crystal & space group & system & theory & average outward displacement of the defect's nearest neighbors [angstrom] & maximum change in position of a host atom [angstrom] \\
\hline
ordered Ge3.5Si2.5C & R3m & V_Si⁰ (next to 4 Ge), 42-atom supercell & r2SCAN & -0.208 & 0.596 \\
Ba2Zr6O13 & C2/m & neutral O vacancy (site 1 of 7), 42-atom cell & r2SCAN & 0.092 & 0.534 \\
CrIrSc2O8 & Cmmm & V_Sc⁰, 24-atom supercell & r2SCAN & 0.195 & 0.629 \\
BiSn2Pd9 & P4/mmm & Sn_Pd⁰ (site 3 of 4), 24-atom supercell & r2SCAN & -0.007 & 0.028 \\
LaRhPF & P4/nmm & neutral P-on-Rh antisite, 32-atom cell & r2SCAN & 0.131 & 0.136 \\
Ga3Zn8Sr3 & P-1 & V_Zn⁰ (6-fold site), 28-atom supercell & r2SCAN & 0.106 & 0.225 \\
AlNiRuMg & F-43m & Mg_Ni⁰, 32-atom supercell & r2SCAN & 0.101 & 0.110 \\
CdKCs2F6 & C2/m & K_Cs⁰, 30-atom supercell & PBEsol & -0.042 & 0.446 \\
Sn5Ge3Si4 & Pm & neutral Sn vacancy (site 2 of 5), 24-atom cell & r2SCAN & -0.263 & 0.524 \\
Al4TaTi & I-4m2 & V_Ta⁰, 24-atom supercell & r2SCAN & -0.024 & 0.065 \\
La5LuO9 & P3m1 & neutral O vacancy (site 7 of 9), 45-atom cell & PBEsol & 0.087 & 0.231 \\
Ga2AuLa & R-3m & Ga_Au⁰, 32-atom supercell & r2SCAN & 0.029 & 0.034 \\